## calcite-type GaBO$_3$ [R-3c, No. 167], (10-11)-oriented surface, top layer a half layer of BO, then O, from the bulk band edges
r2SCAN results
valence band maximum below the vacuum level: 8.28 eV

## AuPO$_4$ [C2/c, No. 15], (001)-oriented surface, top layer a half layer of Au, then O, from the bulk band edges
HSE06 results
valence band maximum below the vacuum level: 7.68 eV

## γ-Cu$_2$V$_2$O$_7$, (001)-oriented surface, top layer Cu, then O, from the bulk band edges
HSE06 results
valence band maximum below the vacuum level: 7.78 eV

## Bi$_4$As$_2$Se$_3$ [P-3m1, No. 164], (0001)-oriented surface, top layer Se, then Bi, from the bulk band edges
r2SCAN+rVV10 results
valence band maximum below the vacuum level: 5.55 eV

## SrPdF$_4$ [I4/mcm, No. 140], (112)-oriented surface, top layer F, then 2 F, from the bulk band edges
r2SCAN results
valence band maximum below the vacuum level: 6.11 eV

## Cs$_4$PbO$_4$ [P2$_1$/c, No. 14], (001)-oriented surface, top layer 2 Cs, then O, from the bulk band edges
r2SCAN+rVV10 results
valence band maximum below the vacuum level: 3.14 eV

## Na2Ni(SeO4)2·2H2O [P-1], (01-2) surface, ending in H over H, 2 O and Na, from the bulk band edges
r2SCAN+U results
valence band maximum below the vacuum level: 7.21 eV

## LaSeF [P6$_3$/mmc, No. 194], (10-10)-oriented surface, top layer F (out of LaF), then La (out of LaF) and 2 Se, from the bulk band edges
r2SCAN results
valence band maximum below the vacuum level: 5.26 eV

## C$_{26}$H$_{36}$Cd$_2$N$_2$S$_6$ [P-1, No. 2], (010)-oriented surface, top layer H, then Cd, from the bulk band edges
r2SCAN+rVV10 results
valence band maximum below the vacuum level: 5.47 eV

## NiCoCr4S8 [F-43m], (100) surface, ending in Cr2S4 over Co, Cr2S4 and Ni, from the bulk band edges
HSE06 results
valence band maximum below the vacuum level: 6.78 eV

## Ba$_2$CaCu$_2$HgO$_6$ [P4/mmm, No. 123], (103)-oriented surface, top layer a half layer of CaHg, then CuO, from the bulk band edges
HSE06 results
valence band maximum below the vacuum level: 3.83 eV

## huntite-type YSc$_3$(BO$_3$)$_4$, (11-23)-oriented surface, top layer O, then 3 O, from the bulk band edges
r2SCAN results
valence band maximum below the vacuum level: 7.12 eV